{"formula": "gas-phase dissociative electron attachment e⁻ + HfCpH3 → HfCpH2⁻ + H", "xc": "PBE0-D3(BJ)//ωB97X-D3(BJ)", "remark": "not checked against measurements; a ground state's spin is unsure", "thermodynamic threshold energy at 0 K [eV]": 2.84}